First-principles data

compound, space group, functional, remark, net magnetic moment μ [μB per atom]
TiWCoCu, Pm, BEEF-vdW, doubtful, 0.07